Simulation summary

crystal  symmetry  system  theory  result
GaAl$_6$Sb$_7$  R3m  -  r2SCAN with the gap of HSE06, with independent particles  maximum principal index of refraction at λ = 1310 nm 3.30
wolframite indium orthotantalate (010)  -  -  DFT (r2SCAN)  ionization potential (IP) 7.30 eV
ZnWN2  P63/mmc  -  hybrid DFT (HSE06)  calculated VBM–CBM gap 0.96 eV
thallium arsenic selenide (02$\bar{2}$1)  R3m  -  r2SCAN+rVV10  γ$_{surf}$ 0.33 J m⁻²
CsDyS$_2$  R$\bar{3}$m  -  r2SCAN+rVV10  modulus of rigidity 29 GPa; E-modulus 73 GPa
Li2Ag4Te3  P2/c  (10-1) surface  r2SCAN+D4  γ$_{surf}$ 0.38 J m⁻²
CuPS  P6$_1$  -  r2SCAN+rVV10  formation energy per atom -0.27 eV atom⁻¹
YPS (101)  P4$_1$2$_1$2  -  DFT (r2SCAN)  γ$_{surf}$ 1.31 J m⁻²